Simulation summary

| compound | symmetry | system | theory | remark | result |
|---|---|---|---|---|---|
| Gd<sub>5</sub>Pb<sub>3</sub> | P6<sub>3</sub>/mcm, no. 193 | - | r²SCAN | another defect is cheaper | formation energy of the most stable exchange antisite pair 3.02 eV |
| BeNiAl<sub>4</sub>O<sub>8</sub> | R-3m, no. 166 | - | r2SCAN+U | - | maximum magnetic moment on an individual atom 1.76 Bohr magnetons; magnetic polarization J 0.00 T; energy change from FM to the most stable non-FM ordering -3 meV per magnetic atom |
| HfTiTe | P4/nmm, no. 129 | - | optB86b-vdW | - | magnetization M 0.0 μ_B/atom |
| ScIn(PO4)2 | I-4m2 | (100) surface | r²SCAN | - | E<sub>vac</sub> − E<sub>VBM</sub> 8.0 eV |
| Li<sub>2</sub>GdSiN<sub>3</sub> | C2/m, no. 12 | - | r2SCAN+rVV10 | - | magnetization M 0.0 μ_B/atom |
| BaHf<sub>8</sub>C<sub>4</sub>O<sub>8</sub> | P-3m1, no. 164 | - | r²SCAN | - | magnetization M 0.0 μ_B/atom |
| Li<sub>3</sub>GdN<sub>2</sub> | Ia-3, no. 206 | - | r2SCAN+rVV10 | - | maximum magnetic moment on an individual atom 6.86 Bohr magnetons; magnetic polarization J 0.00 T; energy change from FM to the most stable non-FM ordering -1 meV per magnetic atom |
| Hg<sub>2</sub>Pd<sub>2</sub>O<sub>7</sub> | Fd-3m, no. 227 | - | r²SCAN | - | G-modulus 73 GPa; Young's modulus (Y) 192 GPa |
| Ta<sub>3</sub>Mo<sub>3</sub>S<sub>2</sub> | Amm2, no. 38 | - | r2SCAN+rVV10 | - | E<sub>form</sub> -0.3 eV atom⁻¹ |
| monoclinic TcGa31Sn7Sb16AsTe8 | No. 8 | - | r2SCAN+rVV10 | - | magnetization M 0.0 μ_B/atom |
| Ti<sub>5</sub>Fe<sub>2</sub>Ru<sub>8</sub>Sn<sub>2</sub>Si<sub>3</sub> | Cm, no. 8 | - | r2SCAN+rVV10 | - | ρ 9.03 g/cm3; cohesive energy per atom 6.18 eV atom⁻¹ |
| Ba<sub>3</sub>GeO | R-3, no. 148 | - | r2SCAN+rVV10 | - | average volume per atom 33 A^3/atom |
| Hf<sub>3</sub>SnO<sub>2</sub>(AsO<sub>4</sub>)<sub>4</sub> | C2/m, no. 12 | - | r²SCAN | - | ρ 5.73 g/cm3; energy relative to competing phases 6 meV per atom; cohesive energy per atom 5.50 eV atom⁻¹ |
| PrNdF<sub>6</sub> | Pmc2<sub>1</sub>, no. 26 | - | HSE | 4f levels left out | calculated direct band gap 9.99 eV |
| Ag<sub>2</sub>ZnSiTe<sub>4</sub> | I-42m, no. 121 | - | r2SCAN+rVV10 | - | E<sub>form</sub> -0.2 eV atom⁻¹ |
| BaReSbO<sub>7</sub> | R-3, no. 148 | - | r²SCAN | - | G-modulus 27 GPa; Young's modulus (Y) 73 GPa |
| Cs<sub>2</sub>SnS<sub>3</sub> | Cmcm, no. 63 | - | r²SCAN | - | average volume per atom 34 A^3/atom |
| Be<sub>2</sub>SnSiAs<sub>4</sub> | Pc, no. 7 | - | r²SCAN | - | average volume per atom 21 A^3/atom |
| Li<sub>12</sub>Ca<sub>6</sub>PbSi<sub>5</sub>S<sub>24</sub> | P222, no. 16 | - | HSE | - | calculated E<sub>g</sub>^SOC 2.72 eV |
| Nb<sub>3</sub>Al<sub>2</sub>C<sub>2</sub> | P-6m2, no. 187 | - | r²SCAN | - | magnetization M 0.0 μ_B/atom |
| Cu<sub>3</sub>TaSe<sub>2</sub>S<sub>2</sub> | Cmm2, no. 35 | - | HSE | - | average volume per atom 23 A^3/atom |
| MgUZr22O24N16 | Pm | - | r2SCANh | - | calculated E<sub>g</sub>^SOC 2.54 eV; ρ 5.23 g/cm3; energy relative to competing phases 32 meV per atom |
| gallium(III) telluride(021) | Cc, no. 9 | - | r2SCAN+rVV10 | - | surface energy σ 0.5 J m-2 |
| Rb<sub>6</sub>Bi<sub>7</sub>Te<sub>14</sub> | P-3m1, no. 164 | - | r2SCAN+rVV10 | - | E<sub>form</sub> -0.6 eV atom⁻¹ |